Crystal, Space group, Functional, Minimum direct energy gap less the fundamental gap with the dielectric-dependent hybrid DD-r²SCANH [eV]
irarsite (IrAsS), P213, DD-r2SCANH with spin-orbit coupling, 0.45
SrBe2N2, I4/mcm, DD-r2SCANH with spin-orbit coupling, 0.12